DFT results

Cs2Rb2ZnBi2 [R-3m]; DFT (LDA) (remark: doubtful: the gap is so narrow that the bands may be inverted); me*: 0.20 m0
Cs₄Mg₂SiSn [Amm2, no. 38]; vdW-DF (remark: doubtful: the gap is so narrow that the bands may be inverted); me*: 0.14 m0
S₃Sb₂Si₂Te₃ [P1, no. 1]; PBEsol+D3(BJ); me*: 0.19 m0
RhBr3 [C2/m], sheet, 3 layers; r2SCAN+D3(BJ); me*: 2.26 m0
BrRhTe [P3m1, no. 156]; r2SCAN+D3(BJ); me*: 0.86 m0
CaHgI₂ [R3̄m, no. 166]; DFT (LDA); me*: 0.94 m0
HfNAt [Pmmn], sheet, 1 layer; HSE06+D3; me*: 0.26 m0
BrCl₃Ge₄O₄Zn₂ [P1, no. 1]; rev-vdW-DF2; me*: 0.53 m0
BrCs₄H₃ [Pmmm, no. 47]; DFT-HSE06 (remark: doubtful); me*: 0.62 m0
aluminium selenide (Al₂Se₃) [Cmc2₁, no. 36]; r2SCAN+rVV10; me*: 0.52 m0
Ag₂InS₄Tl [I4̄, no. 82]; DFT-HSE06; me*: 0.13 m0
Mo₂Se₃Te₃W [Cm, no. 8], 2D sheet, 1 ML; vdW-DF-cx; me*: 0.52 m0